Relaxed structures from a DFT study of a neutral P atom on C's site in H-covered 3C-SiC(001)-2×1

They can include metastable forms and reference structures, such as a clean host or a free molecule. Learned potentials proposed many of the starting structures, and made any amorphous part.

A slab (C111H32PSi112, net moment 1 μB), relaxed in r2SCAN+rVV10 with the first 48 atoms held:
256
Lattice="12.311 0 0 0 12.311 0 0 0 30" pbc="T T F"
H 0.355 1.539 6
H 2.723 1.539 6
H 6.511 1.539 6
H 8.878 1.539 6
H 0.355 4.617 6
H 2.723 4.617 6
H 6.511 4.617 6
H 8.878 4.617 6
H 0.355 7.694 6
H 2.723 7.694 6
H 6.511 7.694 6
H 8.878 7.694 6
H 0.355 10.772 6
H 2.723 10.772 6
H 6.511 10.772 6
H 8.878 10.772 6
C 0.739 1.539 7.01
C 2.339 1.539 7.01
C 6.894 1.539 7.01
C 8.494 1.539 7.01
C 0.739 4.617 7.01
C 2.339 4.617 7.01
C 6.894 4.617 7.01
C 8.494 4.617 7.01
C 0.739 7.694 7.01
C 2.339 7.694 7.01
C 6.894 7.694 7.01
C 8.494 7.694 7.01
C 0.739 10.772 7.01
C 2.339 10.772 7.01
C 6.894 10.772 7.01
C 8.494 10.772 7.01
Si 0 0 7.913
Si 3.078 0 7.913
Si 6.156 0 7.913
Si 9.233 0 7.913
Si 0 3.078 7.913
Si 3.078 3.078 7.913
Si 6.156 3.078 7.913
Si 9.233 3.078 7.913
Si 0 6.156 7.913
Si 3.078 6.156 7.913
Si 6.156 6.156 7.913
Si 9.233 6.156 7.913
Si 0 9.233 7.913
Si 3.078 9.233 7.913
Si 6.156 9.233 7.913
Si 9.233 9.233 7.913
C 4.617 3.077 8.928
C 10.773 3.076 8.926
C 4.617 6.156 8.928
C 10.773 6.157 8.926
C 4.617 9.235 8.927
C 10.773 9.236 8.925
C 4.617 12.31 8.928
C 10.773 12.308 8.925
C 1.537 3.076 9.146
C 7.694 3.077 9.149
C 1.537 6.157 9.146
C 7.694 6.156 9.148
C 1.536 9.236 9.144
C 7.694 9.235 9.147
C 1.536 12.308 9.144
C 7.694 12.31 9.147
Si 4.616 1.535 10.098
Si 10.778 1.532 10.093
Si 4.613 4.617 10.098
Si 10.776 4.617 10.094
Si 4.616 7.698 10.098
Si 10.778 7.701 10.093
Si 4.616 10.772 10.103
Si 10.772 10.772 10.102
Si 1.534 1.533 10.151
Si 7.695 1.536 10.156
Si 1.535 4.617 10.153
Si 7.698 4.617 10.156
Si 1.534 7.7 10.151
Si 7.695 7.698 10.156
Si 1.537 10.772 10.158
Si 7.694 10.772 10.16
C 3.1 1.527 11.205
C 6.126 1.536 11.215
C 9.272 1.527 11.205
C 12.282 1.536 11.214
C 3.102 4.617 11.212
C 6.125 4.617 11.218
C 9.269 4.617 11.21
C 12.282 4.617 11.217
C 3.1 7.706 11.205
C 6.126 7.698 11.215
C 9.272 7.706 11.205
C 12.282 7.698 11.214
C 3.106 10.772 11.217
C 6.126 10.772 11.221
C 9.263 10.772 11.217
C 12.281 10.772 11.22
Si 6.134 0.001 12.309
Si 12.29 0.001 12.309
Si 3.075 3.062 12.278
Si 6.134 3.073 12.295
Si 9.279 3.062 12.278
Si 12.29 3.072 12.301
Si 3.075 6.172 12.278
Si 6.134 6.16 12.295
Si 9.279 6.172 12.278
Si 12.29 6.161 12.301
Si 3.096 9.238 12.307
Si 6.134 9.233 12.309
Si 9.257 9.238 12.307
Si 12.29 9.233 12.309
Si 3.095 12.306 12.307
Si 9.257 12.306 12.307
C 7.72 3.05 13.346
C 7.72 6.184 13.346
C 1.539 -0.001 13.386
C 10.772 -0.001 13.418
C 4.592 3.049 13.382
C 1.534 3.075 13.381
C 10.777 3.075 13.414
C 1.534 6.158 13.381
C 4.592 6.184 13.382
C 10.777 6.158 13.414
C 1.539 9.234 13.386
C 4.615 9.236 13.417
C 7.695 9.235 13.384
C 10.772 9.234 13.418
C 4.615 12.309 13.417
C 7.696 12.309 13.384
Si 4.404 4.617 14.347
Si 7.908 4.617 14.333
Si 1.533 1.537 14.485
Si 4.609 1.528 14.497
Si 7.701 1.529 14.485
Si 10.777 1.537 14.495
Si 1.509 4.617 14.48
Si 10.801 4.617 14.49
Si 1.533 7.697 14.485
Si 4.609 7.705 14.496
Si 7.701 7.705 14.485
Si 10.777 7.697 14.495
Si 1.54 10.772 14.488
Si 4.612 10.772 14.497
Si 7.699 10.772 14.486
Si 10.771 10.772 14.498
C 3.079 1.537 15.588
C 6.152 1.491 15.588
C 9.236 1.537 15.586
C 12.308 1.539 15.588
C 3.032 4.617 15.592
P 6.155 4.617 15.588
C 9.281 4.617 15.59
C 12.309 4.617 15.592
C 3.079 7.696 15.588
C 6.152 7.742 15.588
C 9.236 7.696 15.586
C 12.308 7.695 15.588
C 3.081 10.772 15.589
C 6.153 10.772 15.586
C 9.235 10.772 15.588
C 12.308 10.772 15.587
Si 12.299 0 16.678
Si 3.079 3.069 16.682
Si 9.253 3.069 16.68
Si 12.3 3.072 16.68
Si 3.079 6.164 16.682
Si 9.253 6.164 16.68
Si 12.3 6.161 16.68
Si 3.087 9.238 16.683
Si 9.246 9.238 16.681
Si 12.299 9.233 16.678
Si 6.144 9.263 16.689
Si 3.087 12.306 16.683
Si 6.144 12.281 16.689
Si 9.245 12.306 16.681
Si 6.141 2.864 16.834
Si 6.141 6.369 16.834
C 1.538 0 17.746
C 1.537 3.075 17.749
C 1.537 6.158 17.749
C 1.538 9.234 17.746
C 10.771 0 17.797
C 4.587 3.051 17.843
C 7.722 3.051 17.787
C 10.772 3.075 17.8
C 4.588 6.183 17.842
C 7.722 6.182 17.787
C 10.772 6.158 17.8
C 4.614 9.238 17.808
C 7.698 9.238 17.754
C 10.771 9.233 17.798
C 4.614 12.306 17.808
C 7.698 12.306 17.754
Si 1.535 1.535 18.818
Si 1.539 4.617 18.815
Si 7.699 4.617 18.83
Si 1.535 7.699 18.818
Si 1.538 10.772 18.815
Si 7.7 10.772 18.827
Si 4.6 1.513 18.948
Si 7.713 1.513 18.852
Si 10.776 1.535 18.911
Si 4.612 4.617 18.929
Si 10.771 4.617 18.907
Si 4.6 7.72 18.948
Si 7.713 7.72 18.853
Si 10.776 7.699 18.911
Si 4.61 10.772 18.922
Si 10.77 10.772 18.907
C 0.019 4.617 19.95
C 0.016 10.772 19.949
C 0.019 1.537 19.956
C 3.043 1.528 19.976
C 6.176 1.531 19.972
C 9.228 1.528 19.979
C 3.053 4.617 19.963
C 6.177 4.617 19.958
C 9.218 4.617 19.961
C 0.019 7.696 19.956
C 3.043 7.705 19.976
C 6.176 7.702 19.972
C 9.228 7.705 19.979
C 3.05 10.772 19.965
C 6.176 10.772 19.962
C 9.218 10.772 19.965
Si 0.341 3.078 20.99
Si 2.72 3.077 21.002
Si 6.507 3.076 21
Si 8.89 3.077 21.001
Si 0.341 6.155 20.99
Si 2.72 6.156 21.002
Si 6.507 6.157 21
Si 8.89 6.156 21.001
Si 0.336 9.237 20.993
Si 2.713 9.242 21.011
Si 6.507 9.241 21.01
Si 8.893 9.243 21.014
Si 0.335 12.307 20.993
Si 2.713 12.302 21.011
Si 6.507 12.304 21.01
Si 8.893 12.302 21.014
H 3.434 3.081 22.305
H 5.794 3.088 22.303
H 9.593 3.086 22.309
H 11.933 3.08 22.29
H 5.793 6.146 22.302
H 9.593 6.147 22.309
H 3.434 6.152 22.305
H 11.933 6.152 22.29
H 3.426 9.244 22.313
H 5.789 9.245 22.311
H 11.92 9.238 22.289
H 9.594 9.255 22.323
H 3.426 12.3 22.314
H 5.789 12.298 22.311
H 9.594 12.289 22.322
H 11.92 12.307 22.289

A slab (C111H32PSi112, net moment 1 μB), relaxed in r2SCAN+rVV10 with the first 48 atoms held:
256
Lattice="12.311 0 0 0 12.311 0 0 0 30" pbc="T T F"
H 0.355 1.539 6
H 2.723 1.539 6
H 6.511 1.539 6
H 8.878 1.539 6
H 0.355 4.617 6
H 2.723 4.617 6
H 6.511 4.617 6
H 8.878 4.617 6
H 0.355 7.694 6
H 2.723 7.694 6
H 6.511 7.694 6
H 8.878 7.694 6
H 0.355 10.772 6
H 2.723 10.772 6
H 6.511 10.772 6
H 8.878 10.772 6
C 0.739 1.539 7.01
C 2.339 1.539 7.01
C 6.894 1.539 7.01
C 8.494 1.539 7.01
C 0.739 4.617 7.01
C 2.339 4.617 7.01
C 6.894 4.617 7.01
C 8.494 4.617 7.01
C 0.739 7.694 7.01
C 2.339 7.694 7.01
C 6.894 7.694 7.01
C 8.494 7.694 7.01
C 0.739 10.772 7.01
C 2.339 10.772 7.01
C 6.894 10.772 7.01
C 8.494 10.772 7.01
Si 0 0 7.913
Si 3.078 0 7.913
Si 6.156 0 7.913
Si 9.233 0 7.913
Si 0 3.078 7.913
Si 3.078 3.078 7.913
Si 6.156 3.078 7.913
Si 9.233 3.078 7.913
Si 0 6.156 7.913
Si 3.078 6.156 7.913
Si 6.156 6.156 7.913
Si 9.233 6.156 7.913
Si 0 9.233 7.913
Si 3.078 9.233 7.913
Si 6.156 9.233 7.913
Si 9.233 9.233 7.913
C 4.617 0 8.932
C 10.772 0 8.932
C 4.613 3.069 8.922
C 10.776 3.069 8.922
C 4.614 6.155 8.928
C 10.775 6.156 8.928
C 4.613 9.242 8.922
C 10.776 9.242 8.922
C 1.539 3.076 9.148
C 7.694 3.075 9.149
C 1.539 9.235 9.148
C 7.694 9.236 9.149
C 1.539 0 9.152
C 7.694 0 9.151
C 1.539 6.156 9.152
C 7.694 6.156 9.154
Si 4.615 1.533 10.11
Si 10.774 1.533 10.11
Si 4.592 4.601 10.083
Si 10.796 4.601 10.083
Si 4.592 7.71 10.083
Si 10.796 7.71 10.083
Si 4.615 10.778 10.11
Si 10.774 10.778 10.11
Si 1.539 1.539 10.164
Si 7.694 1.538 10.165
Si 1.539 4.612 10.161
Si 7.694 4.613 10.155
Si 1.539 7.699 10.161
Si 7.694 7.698 10.155
Si 1.539 10.772 10.164
Si 7.694 10.773 10.165
C 3.106 1.539 11.227
C 6.127 1.537 11.226
C 9.262 1.537 11.226
C 12.283 1.539 11.227
C 3.1 4.614 11.225
C 6.101 4.587 11.19
C 9.288 4.587 11.19
C 12.289 4.614 11.225
C 3.1 7.697 11.225
C 6.101 7.724 11.19
C 9.288 7.724 11.19
C 12.289 7.697 11.225
C 3.106 10.772 11.227
C 6.127 10.774 11.226
C 9.262 10.774 11.226
C 12.283 10.772 11.227
Si 5.918 6.156 12.165
Si 9.471 6.155 12.165
Si 3.098 0 12.316
Si 6.131 0 12.316
Si 9.257 0 12.315
Si 12.29 0 12.316
Si 3.093 3.075 12.315
Si 6.128 3.066 12.316
Si 9.261 3.066 12.316
Si 12.296 3.075 12.315
Si 0.012 6.156 12.31
Si 3.066 6.156 12.31
Si 3.093 9.236 12.315
Si 6.128 9.245 12.316
Si 9.261 9.245 12.316
Si 12.296 9.236 12.315
C 1.539 0 13.396
C 4.616 0 13.427
C 7.694 0 13.394
C 10.772 0 13.427
C 7.694 3.03 13.398
C 1.539 3.077 13.399
C 4.615 3.076 13.428
C 10.774 3.076 13.428
C 1.539 6.156 13.403
C 4.568 6.156 13.431
P 7.694 6.156 13.392
C 10.82 6.156 13.431
C 1.539 9.234 13.399
C 4.615 9.235 13.428
C 10.774 9.235 13.428
C 7.694 9.281 13.398
Si 1.539 1.539 14.501
Si 4.614 1.533 14.513
Si 7.694 1.509 14.51
Si 10.774 1.533 14.513
Si 1.539 4.611 14.504
Si 4.606 4.608 14.512
Si 10.783 4.608 14.512
Si 1.539 7.7 14.504
Si 4.606 7.703 14.512
Si 10.783 7.703 14.512
Si 1.539 10.772 14.501
Si 4.614 10.778 14.513
Si 7.694 10.802 14.51
Si 10.774 10.778 14.512
Si 7.694 4.405 14.654
Si 7.694 7.906 14.654
C 3.08 1.538 15.599
C 6.149 1.533 15.604
C 9.239 1.533 15.604
C 12.309 1.538 15.599
C -0.001 4.614 15.601
C 3.079 4.614 15.601
C 6.125 4.591 15.637
C 9.264 4.591 15.637
C -0.001 7.697 15.601
C 3.079 7.697 15.601
C 6.125 7.72 15.637
C 9.264 7.72 15.637
C 3.08 10.773 15.599
C 6.149 10.778 15.604
C 9.239 10.778 15.604
C 12.309 10.773 15.599
Si 3.09 0 16.69
Si 6.138 0 16.698
Si 9.251 0 16.698
Si 12.299 0 16.69
Si 3.085 3.073 16.691
Si 6.126 3.053 16.72
Si 9.262 3.053 16.72
Si 12.304 3.073 16.691
Si 3.089 6.156 16.688
Si 6.139 6.156 16.703
Si 9.25 6.156 16.703
Si 12.299 6.156 16.688
Si 3.085 9.238 16.691
Si 12.304 9.238 16.691
Si 6.126 9.258 16.72
Si 9.262 9.258 16.72
C 1.539 0 17.757
C 4.613 0 17.816
C 7.694 0 17.76
C 10.776 0 17.816
C 1.539 3.076 17.759
C 4.605 3.068 17.823
C 7.694 3.071 17.764
C 10.784 3.068 17.823
C 1.539 6.156 17.754
C 4.613 6.156 17.812
C 7.694 6.156 17.755
C 10.776 6.156 17.812
C 1.539 9.236 17.759
C 4.605 9.243 17.823
C 7.694 9.24 17.764
C 10.784 9.243 17.823
Si 1.539 1.537 18.829
Si 7.694 1.534 18.835
Si 1.539 4.616 18.824
Si 7.694 4.613 18.827
Si 1.539 7.695 18.824
Si 7.694 7.698 18.827
Si 1.539 10.774 18.829
Si 7.694 10.777 18.835
Si 4.61 1.533 18.932
Si 10.779 1.533 18.932
Si 4.613 4.615 18.923
Si 10.776 4.615 18.923
Si 4.613 7.696 18.923
Si 10.776 7.696 18.923
Si 4.61 10.778 18.932
Si 10.779 10.778 18.932
C 0.024 1.536 19.972
C 3.054 1.536 19.972
C 6.174 1.537 19.969
C 9.215 1.537 19.969
C 0.022 4.617 19.964
C 3.056 4.617 19.964
C 6.175 4.616 19.961
C 9.214 4.616 19.961
C 0.022 7.694 19.964
C 3.056 7.694 19.964
C 6.175 7.695 19.961
C 9.214 7.695 19.961
C 0.024 10.775 19.972
C 3.054 10.775 19.972
C 6.174 10.774 19.969
C 9.215 10.774 19.969
Si 0.35 0 21.013
Si 2.728 0 21.013
Si 6.503 0 21.009
Si 8.885 0 21.009
Si 0.349 3.079 21.004
Si 2.729 3.079 21.004
Si 6.504 3.079 21.002
Si 8.885 3.079 21.002
Si 0.349 6.156 21.002
Si 2.729 6.156 21.002
Si 6.504 6.156 20.998
Si 8.885 6.156 20.998
Si 0.349 9.232 21.004
Si 2.729 9.232 21.004
Si 6.504 9.232 21.002
Si 8.885 9.232 21.002
H 3.447 0 22.313
H 5.793 0 22.314
H 9.597 0 22.313
H 11.942 0 22.313
H 3.444 3.083 22.306
H 5.791 3.084 22.305
H 9.599 3.084 22.305
H 11.944 3.082 22.306
H 3.444 6.156 22.303
H 5.792 6.156 22.302
H 9.597 6.155 22.302
H 11.945 6.155 22.304
H 3.445 9.228 22.305
H 5.791 9.227 22.305
H 9.598 9.227 22.305
H 11.944 9.229 22.306

A slab (C111H32PSi112, net moment 1 μB), relaxed in r2SCAN+rVV10 with the first 48 atoms held:
256
Lattice="12.311 0 0 0 12.311 0 0 0 30" pbc="T T F"
H 0.355 1.539 6
H 2.723 1.539 6
H 6.511 1.539 6
H 8.878 1.539 6
H 0.355 4.617 6
H 2.723 4.617 6
H 6.511 4.617 6
H 8.878 4.617 6
H 0.355 7.694 6
H 2.723 7.694 6
H 6.511 7.694 6
H 8.878 7.694 6
H 0.355 10.772 6
H 2.723 10.772 6
H 6.511 10.772 6
H 8.878 10.772 6
C 0.739 1.539 7.01
C 2.339 1.539 7.01
C 6.894 1.539 7.01
C 8.494 1.539 7.01
C 0.739 4.617 7.01
C 2.339 4.617 7.01
C 6.894 4.617 7.01
C 8.494 4.617 7.01
C 0.739 7.694 7.01
C 2.339 7.694 7.01
C 6.894 7.694 7.01
C 8.494 7.694 7.01
C 0.739 10.772 7.01
C 2.339 10.772 7.01
C 6.894 10.772 7.01
C 8.494 10.772 7.01
Si 0 0 7.913
Si 3.078 0 7.913
Si 6.156 0 7.913
Si 9.233 0 7.913
Si 0 3.078 7.913
Si 3.078 3.078 7.913
Si 6.156 3.078 7.913
Si 9.233 3.078 7.913
Si 0 6.156 7.913
Si 3.078 6.156 7.913
Si 6.156 6.156 7.913
Si 9.233 6.156 7.913
Si 0 9.233 7.913
Si 3.078 9.233 7.913
Si 6.156 9.233 7.913
Si 9.233 9.233 7.913
C 4.617 0 8.933
C 10.772 0 8.933
C 4.617 3.077 8.932
C 10.772 3.077 8.931
C 4.617 6.156 8.934
C 10.772 6.156 8.933
C 4.617 9.234 8.932
C 10.772 9.234 8.931
C 1.539 0 9.149
C 7.695 0 9.149
C 1.53 3.067 9.142
C 7.703 3.067 9.142
C 1.536 6.155 9.149
C 7.698 6.156 9.149
C 1.53 9.244 9.142
C 7.703 9.244 9.142
Si 4.617 1.54 10.112
Si 10.772 1.54 10.111
Si 1.516 4.6 10.141
Si 4.617 4.611 10.099
Si 7.717 4.601 10.141
Si 10.772 4.611 10.107
Si 1.516 7.711 10.141
Si 4.617 7.7 10.099
Si 7.717 7.711 10.141
Si 10.772 7.7 10.107
Si 4.617 10.771 10.112
Si 10.772 10.771 10.111
Si 1.535 1.534 10.164
Si 7.698 1.534 10.165
Si 1.535 10.777 10.164
Si 7.698 10.777 10.165
C 3.104 1.536 11.226
C 6.129 1.536 11.226
C 9.262 1.537 11.228
C 12.282 1.538 11.228
C 3.084 4.588 11.193
C 6.149 4.588 11.193
C 9.266 4.615 11.226
C 12.278 4.615 11.226
C 3.084 7.723 11.193
C 6.149 7.723 11.193
C 9.266 7.696 11.226
C 12.278 7.696 11.226
C 3.104 10.775 11.226
C 6.129 10.775 11.226
C 9.262 10.774 11.228
C 12.282 10.774 11.228
Si 2.887 6.156 12.164
Si 6.346 6.156 12.164
Si 3.093 0 12.316
Si 6.14 0 12.316
Si 9.253 0 12.318
Si 12.291 0 12.318
Si 3.09 3.066 12.317
Si 6.143 3.066 12.317
Si 9.258 3.075 12.316
Si 12.286 3.075 12.316
Si 9.282 6.156 12.313
Si 12.262 6.156 12.313
Si 3.09 9.245 12.317
Si 6.143 9.245 12.317
Si 9.258 9.236 12.316
Si 12.286 9.236 12.316
C 1.539 0 13.4
C 4.617 0 13.425
C 7.694 0 13.4
C 10.772 0 13.43
C 4.617 3.028 13.428
C 1.538 3.075 13.399
C 7.695 3.076 13.399
C 10.772 3.077 13.429
C 1.492 6.155 13.402
P 4.617 6.156 13.433
C 7.741 6.156 13.402
C 10.772 6.156 13.435
C 1.538 9.235 13.399
C 7.696 9.235 13.399
C 10.772 9.234 13.429
C 4.617 9.283 13.428
Si 1.537 1.533 14.506
Si 4.617 1.507 14.521
Si 7.697 1.533 14.506
Si 10.772 1.539 14.512
Si 1.529 4.608 14.505
Si 7.705 4.608 14.505
Si 10.772 4.612 14.514
Si 1.529 7.703 14.505
Si 7.705 7.703 14.505
Si 10.772 7.699 14.514
Si 1.537 10.778 14.506
Si 4.617 10.804 14.521
Si 7.697 10.778 14.506
Si 10.772 10.772 14.512
Si 4.617 4.403 14.665
Si 4.617 7.908 14.665
C 3.078 1.533 15.607
C 6.155 1.533 15.607
C 9.237 1.538 15.601
C 12.307 1.538 15.601
C 3.053 4.59 15.641
C 6.181 4.59 15.641
C 9.238 4.614 15.603
C 12.306 4.614 15.603
C 3.053 7.721 15.641
C 6.181 7.721 15.641
C 9.238 7.697 15.603
C 12.306 7.697 15.603
C 3.078 10.778 15.607
C 6.155 10.778 15.607
C 9.237 10.773 15.601
C 12.307 10.773 15.601
Si 3.084 0 16.702
Si 6.149 0 16.702
Si 9.245 0 16.692
Si 12.299 0 16.692
Si 3.072 3.052 16.724
Si 6.161 3.052 16.724
Si 9.25 3.073 16.694
Si 12.295 3.073 16.694
Si 3.086 6.156 16.705
Si 6.147 6.156 16.706
Si 9.245 6.156 16.69
Si 12.299 6.156 16.69
Si 9.25 9.238 16.694
Si 12.295 9.238 16.694
Si 3.072 9.259 16.724
Si 6.161 9.259 16.724
C 1.535 0 17.765
C 4.617 0 17.817
C 7.699 0 17.765
C 10.772 0 17.812
C 1.526 3.068 17.774
C 4.617 3.07 17.822
C 7.707 3.068 17.774
C 10.772 3.076 17.814
C 1.535 6.155 17.76
C 4.617 6.156 17.813
C 7.698 6.156 17.761
C 10.772 6.156 17.808
C 1.526 9.243 17.774
C 4.617 9.241 17.822
C 7.707 9.243 17.774
C 10.772 9.235 17.814
Si 1.531 1.532 18.841
Si 7.702 1.532 18.841
Si 1.535 4.616 18.831
Si 7.699 4.616 18.831
Si 1.535 7.695 18.831
Si 7.699 7.695 18.831
Si 1.531 10.779 18.841
Si 7.702 10.779 18.841
Si 4.617 1.534 18.935
Si 10.772 1.537 18.926
Si 4.617 4.613 18.927
Si 10.772 4.616 18.92
Si 4.617 7.698 18.927
Si 10.772 7.695 18.92
Si 4.617 10.777 18.935
Si 10.772 10.774 18.926
C 0.015 1.536 19.976
C 3.055 1.536 19.973
C 6.178 1.536 19.973
C 9.218 1.536 19.976
C 0.018 4.617 19.966
C 3.056 4.616 19.965
C 6.177 4.616 19.965
C 9.216 4.617 19.967
C 0.018 7.694 19.966
C 3.056 7.695 19.965
C 6.177 7.695 19.965
C 9.216 7.694 19.967
C 0.015 10.775 19.976
C 3.055 10.775 19.973
C 6.178 10.775 19.973
C 9.218 10.775 19.976
Si 0.343 0 21.017
Si 2.726 0 21.015
Si 6.508 0 21.015
Si 8.891 0 21.017
Si 0.345 3.079 21.006
Si 2.727 3.079 21.006
Si 6.506 3.079 21.006
Si 8.888 3.079 21.006
Si 0.346 6.156 21.004
Si 2.727 6.156 21.003
Si 6.506 6.156 21.003
Si 8.887 6.156 21.004
Si 0.345 9.232 21.006
Si 2.727 9.232 21.006
Si 6.506 9.232 21.006
Si 8.888 9.232 21.006
H 3.443 0 22.316
H 5.791 0 22.316
H 9.602 0 22.321
H 11.943 0 22.321
H 3.44 3.083 22.309
H 5.793 3.083 22.308
H 9.598 3.084 22.311
H 11.946 3.085 22.311
H 3.444 6.156 22.304
H 5.79 6.156 22.304
H 9.6 6.155 22.307
H 11.944 6.155 22.307
H 3.441 9.228 22.308
H 5.793 9.228 22.309
H 9.598 9.227 22.311
H 11.946 9.227 22.311
